A C atom (in C5HF6O2; bonded to H and 2 C) of reacted hexafluoroacetylacetone (enol) (split into C5HF6O2 (on Si) and H (on O)) on surface of dried amorphous SiO2, with exposed Si atoms under strain and 1.4 free OH per square nanometre (surface concentration Γ = 0.69 nm⁻²) was studied in r²SCAN on r²SCAN+rVV10 geometries (remark: one small patch, and a learned potential made the glass; the surface is metastable, as it has a lower form; other products may be lower), where its Bader charge on C in the ground state equals 0.15 e, its final-state Bader charge of C, including the core-hole charge equals -1.21 e and its increase in the adsorbate's Bader electron population with the core hole (an overestimate of the charge transfer) equals 0.08.

The reaction [C2H5O]* + HfCl4 → Cl* + [C2H5O]HfCl3* at a full inhibitor layer of ethanol (bound by EtOH → C2H5O* + ½ H2; 5.7 per nm²), less one molecule per cell, on bare (0001) face of ruthenium (at a gas pressure of 10 Pa, in a 1.57 nm² simulation cell) was studied in transition-state theory on r²SCAN+rVV10 (remark: not checked against measurements; an unconfirmed saddle; with estimated vibrations), where its log10 of the reverse rate constant in s⁻¹ at 250 °C equals 10.4 and its log10 of the reaction probability per surface collision at 250 °C equals 0.0.

Within ωB97X-D3(BJ), gaseous ReS2⁻ (triplet, anion of: rhenium disulfide) is found to have a harmonic vibrational frequency of mode 1 of 3 (ascending order) of 79 1/cm, a harmonic vibrational frequency of mode 2 of 3 (ascending order) of 525 1/cm and a harmonic vibrational frequency of mode 3 of 3 (ascending order) of 534 1/cm.

HfO2 (polar orthorhombic, Pca2_1) co-doped with Y on 12.5% and Si on 6.25% of cation sites, with charge-compensating vacancies on 3.12% of the O sublattice (zero stress, single Hf26Y4Si2O62 SQS, lowest-energy unconstrained switching path found, 32 f.u. reversed) was studied in HSE06 on r²SCAN+rVV10 geometries (remark: the polar phase is strongly distorted), where its calculated energy gap (at the transition state) equals 5.51 eV.

Within HSE06 on r²SCAN geometries, an O atom (bonded to 1 In, 1 Ga and 1 Zn; 3.01 Å from the defect) at interstitial H (charge -1; as H on metal; nearest metals In at 1.8 Å, In at 2.8 Å, Ga at 3.0 Å, Zn at 3.2 Å and In at 3.3 Å) in low-density a-InGaZnO4 model with ρ = 5.24 g·cm⁻³ (remark: such values missed their lab check; a learned potential made the glass; usually not the lowest form at this charge; includes a lasting rearrangement of the glass) is found to have a ¹⁷O NMR quadrupolar coupling parameter C_Q of 4.37 MHz.

Mo self-diffusion along the coincidence interface of Mo(110) with N-terminated WC-type TaN(0001) (surface cell ratio 15:14, misorientation 0.4°, ε1 = 1.4% and ε2 = -0.7% in TaN) was studied in RPBE (remark: the same calculation in r2SCAN missed its lab check; an idealized interface), where its activation energy Q for diffusion parallel to [-111], incl. any defect formation equals 3.78 eV and its activation energy Q for diffusion parallel to [1-12], incl. any defect formation equals 3.05 eV.

A full inhibitor layer of ethanethiol (bound by EtSH + NH2* → C2H5S* + NH3) on amorphous Si3N4 with surface densities of 4.3 NH2 and 4.3 NH per nm² (3.4 molecules per nm² in a 1.16 nm² surface cell) was studied in ωB97M-V//r²SCAN+rVV10 (remark: r2SCAN+rVV10 missed its lab check on layers' densities and losses; one patch of a glass that a learned potential made; the slab has a lower form; this layer may not form), where its mean reaction energy per molecule equals -0.21 eV and its adsorption reaction energy of the weakest-bound molecule in the layer (negative = exothermic) equals -0.16 eV.

A Ga atom (neighbours O at 1.81, 1.82 and 1.87 Å; nearest metal Ga at 2.80 Å; 1.83 Å from the defect) with the most spin in its sphere at an O vacancy holding one H (charge 0; as H on metal; the missing O was bonded to 2 Ga and 1 Zn; nearest metals Ga at 1.7 Å, Ga at 1.8 Å, Zn at 2.4 Å, Ga at 2.9 Å and Ga at 3.1 Å) in amorphous GaZnO_x (Ga/Zn = 5/1) was studied in r2SCAN meta-GGA (remark: not checked against measurements; a learned potential made the glass; this method's Ga and In couplings were 30 to 70% too small in two measured radicals; the isotropic part lacks core polarization; this form is never the stable one in HSE06), where its a_iso for ⁶⁹Ga equals 1127 MHz, its ⁶⁹Ga hyperfine tensor eigenvalue closest to zero equals 1056 MHz, its intermediate-magnitude principal component of the gallium-69 hyperfine interaction equals 1057 MHz and its largest-magnitude principal component of the gallium-69 hyperfine interaction equals 1267 MHz.